Compound  Functional  Remark  Result
individual Ta atom on the (110) surface of Nb  PBEsol  the same calculation in r2SCAN+rVV10 missed its lab check on barriers  hopping diffusion barrier in the easiest direction 0.409 eV
individual Zn atom on the (0001) surface of Ru  RPBE  the same calculation in r2SCAN+rVV10 missed its lab check on barriers  hopping diffusion barrier in the easiest direction 0.074 eV
individual H atom on the (100) surface of Pt  r2SCAN+rVV10  this method missed its lab check on barriers  hopping diffusion barrier in the easiest direction 0.199 eV
adsorbed Mg monomer on ML 1T-SnS2  HSE06//r2SCAN+rVV10  the same calculation in r2SCAN+rVV10 missed its lab check on barriers  hopping diffusion barrier in the easiest direction 0.775 eV
single H adatom on uncoated InP(110)  r2SCAN+rVV10  this method missed its lab check on barriers  hopping diffusion barrier in the easiest direction 1.313 eV; hopping diffusion barrier in the second easiest direction 1.467 eV
a single Co adatom on Cu(111) with Ir in a quarter of its top layer  PBEsol  not checked against measurements; the added element's arrangement is assumed  hopping diffusion barrier in the easiest direction 0.692 eV
individual Pb atom on the (110) surface of Mo  RPBE  the same calculation in r2SCAN+rVV10 missed its lab check on barriers  hopping diffusion barrier in the easiest direction 0.255 eV
Cr monomer on monolayer WSe2  r2SCAN+rVV10  this method missed its lab check on barriers  hopping diffusion barrier in the easiest direction 0.150 eV
individual Pd atom on the (0001) surface of Zr  r2SCAN+rVV10  this method missed its lab check on barriers; the slab's magnetism may be an artefact  hopping diffusion barrier in the easiest direction 0.267 eV
a single Co adatom on two layers of pseudomorphic Pt on Ir(111)  r2SCAN+rVV10  not checked against measurements; the added element's arrangement is assumed  hopping diffusion barrier in the easiest direction 0.159 eV
a single F adatom on monolayer MoSe2  rev-vdW-DF2  the same calculation in r2SCAN+rVV10 missed its lab check on barriers  hopping diffusion barrier in the easiest direction 0.185 eV
individual Sb atom on the (100) surface of Fe  RPBE  the same calculation in r2SCAN+rVV10 missed its lab check on barriers  hopping diffusion barrier in the easiest direction 0.891 eV; barrier for exchange with a surface atom 1.066 eV
single adatom of W on Ta(110) with one quarter of its top-layer sites taken by Cu  RPBE  not checked against measurements; the added element's arrangement is assumed  hopping diffusion barrier in the easiest direction 1.268 eV; barrier for exchange with a surface atom 0.497 eV
single Ge adatom on uncoated MgO(100)  r2SCAN+rVV10  this method missed its lab check on barriers; assumes that the spin changes freely along the path  hopping diffusion barrier in the easiest direction 0.826 eV
isolated Mo adatom on Au(111) under 1.5% biaxial tensile strain  r2SCAN+rVV10  not checked against measurements  hopping diffusion barrier in the easiest direction 0.061 eV; barrier for exchange with a surface atom 0.568 eV
individual F atom on the (110) surface of Al  r2SCAN+rVV10 in VASP  this method missed its lab check on barriers  hopping diffusion barrier in the easiest direction 0.244 eV
isolated Co adatom on Ag(111) under 3% biaxial tensile strain  RPBE  not checked against measurements  hopping diffusion barrier in the easiest direction 0.037 eV
a single Ir adatom on Re(0001)  r2SCAN+rVV10  this method missed its lab check on barriers  hopping diffusion barrier in the easiest direction 0.709 eV
isolated Al adatom on Ti(0001) under 1.5% biaxial tensile strain  PBEsol  not checked against measurements  hopping diffusion barrier in the easiest direction 0.070 eV
single Ta adatom on bare CoSi2(111), ending in a Si-Co-Si trilayer  r2SCAN+rVV10  this method missed its lab check on barriers  hopping diffusion barrier in the easiest direction 2.549 eV
isolated Pd adatom on H-terminated Si(100)-(2×1) (one H per dimer atom)  PBEsol  the same calculation in r2SCAN+rVV10 missed its lab check on barriers; the adatom is metastable, as it's lower once it enters or rearranges the surface  hopping diffusion barrier in the easiest direction 0.540 eV; hopping diffusion barrier in the second easiest direction 0.616 eV
isolated Bi adatom on the clean (001) surface of tetragonal β-Mo2N-type W2N  rev-vdW-DF2  the same calculation in r2SCAN+rVV10 missed its lab check on barriers; the surface is metastable, as it has a lower form  hopping diffusion barrier in the easiest direction 1.504 eV
individual Ag atom on the (100) surface of Rh  PBEsol  the same calculation in r2SCAN+rVV10 missed its lab check on barriers  hopping diffusion barrier in the easiest direction 0.506 eV
adsorbed Si monomer on ML 1T-PtSe2  PBEsol  the same calculation in r2SCAN+rVV10 missed its lab check on barriers; the adatom is metastable, as it's lower once it enters or rearranges the surface; it may sink or react before it hops  hopping diffusion barrier in the easiest direction 1.100 eV
single N adatom on uncoated RuO2(110)  RPBE  the same calculation in r2SCAN+rVV10 missed its lab check on barriers; the adatom is metastable, as it's lower once it enters or rearranges the surface; the slab's magnetism may be an artefact  hopping diffusion barrier in the easiest direction 1.444 eV; hopping diffusion barrier in the second easiest direction 1.643 eV
a single Pt adatom on monolayer 1T-ZrS2  r2SCAN+rVV10  this method missed its lab check on barriers  hopping diffusion barrier in the easiest direction 0.661 eV
single Au adatom on bare rutile TiO2(110)  HSE06//r2SCAN+rVV10  the same calculation in r2SCAN+rVV10 missed its lab check on barriers; depends on the slab's thickness  hopping diffusion barrier in the easiest direction 0.212 eV
isolated W atom adsorbed on the bare (10-10) facet of wurtzite ZnO  rev-vdW-DF2  the same calculation in r2SCAN+rVV10 missed its lab check on barriers; a lower site may have been missed; the adatom is metastable, as it's lower once it enters or rearranges the surface; it may sink or react before it hops; assumes that the spin changes freely along the path  hopping diffusion barrier in the easiest direction 0.713 eV; hopping diffusion barrier in the second easiest direction 2.863 eV
single F atom adsorbed on monolayer hexagonal BN  PBEsol  the same calculation in r2SCAN+rVV10 missed its lab check on barriers  hopping diffusion barrier in the easiest direction 0.793 eV
Pb/β-Mo2N(001) (single adatom, clean surface)  r2SCAN+rVV10  this method missed its lab check on barriers; the slab's magnetism may be an artefact  hopping diffusion barrier in the easiest direction 0.885 eV
Au monomer on monolayer WS2  rev-vdW-DF2  the same calculation in r2SCAN+rVV10 missed its lab check on barriers  hopping diffusion barrier in the easiest direction 0.060 eV
single Ta adatom on graphene under 3% of biaxial tension  r2SCAN+rVV10  this method missed its lab check on barriers  hopping diffusion barrier in the easiest direction 0.686 eV